With HSE06 on r2SCAN geometries, we obtain for an O atom (bonded to 3 In; 3.23 Å from the defect) at an O vacancy holding one H (charge -1; as H on metal; the missing O was bonded to 2 In, 1 Ga and 1 Zn; nearest metals Zn at 2.1 Å, Ga at 2.2 Å, In at 2.6 Å, Ga at 3.2 Å and In at 3.2 Å) in low-density amorphous InGaZnO₄ (4.75 g/cm³) (remark: such values missed their lab check; a learned potential made the glass; it may ionize in a larger cell; metals trap two of the electrons, and in HSE06 such forms are almost never as stable as charge +1; includes a lasting rearrangement of the glass) a ¹⁷O quadrupolar coupling constant C_Q of 5.29 MHz.